Calculated properties

C2HCl5 (Pnma) by r2SCAN+D3(BJ) => m_e* 1.80 m_0
SiO₂ (P6₃22, No. 182), under uniaxial strain of -3% in the [11̄00] direction by r2SCAN (remark: doubtful: the cell's symmetry or starting geometry may have kept it from a lower structure) => m_e* 0.56 m_0 [observed: SiO2 (amorphous): electron mass 0.5 m_e (film, tunnelling effective mass, thermally grown thin oxide, Fowler-Nordheim tunnelling)]
MgSr₄S₅ (I4/mmm, No. 139) by PBEsol => m_e* 0.43 m_0
orthorhombic-I ZrO2 (Pbca), -1.6% biaxial strain in the (001) plane by PBEsol (remark: doubtful) => m_e* 1.15 m_0
SbAs₃Te₆ (P2₁/m, No. 11), +3.6% equibiaxial strain in (001), other strain components zero by TM => m_e* 0.18 m_0
Ag2HgSiS2Te2 (Aem2) by PBEsol => m_e* 0.11 m_0
K3Na2AuO2Te (P-4m2), +2% biaxial strain in the (001) plane by PBEsol => m_e* 1.10 m_0
C₂F₆Hg₂O₆Se₂ (P1̄, No. 2), 1.5 GPa by optB88-vdW (remark: doubtful) => m_e* 1.02 m_0